Ti₄HfC₅ [#87], (110) surface plane, 9.8 Å thick by r2SCAN-L (remark: doubtful: it includes the strain energy of another functional's geometry) -> surface formation energy 2.6 J m⁻²